{"formula": "gas-phase ligand-exchange reaction TaHF4 + AlH3 → TaH2F3 + AlH2F", "xc": "ωB97X-D3(BJ)", "d(Ta–H) of the new bond in the first product [Å]": 1.75, "Mayer bond order of the first product's new tantalum–hydrogen bond": 0.97, "q_Ta (Hirshfeld, product 1) [e]": 0.84, "distance between the newly bonded Al and F atoms in the second product [Å]": 1.66, "Mayer bond order between the newly bonded Al and F atoms in the second product": 1.08, "charge on the aluminum centre in the second product by Hirshfeld partitioning [e]": 0.61}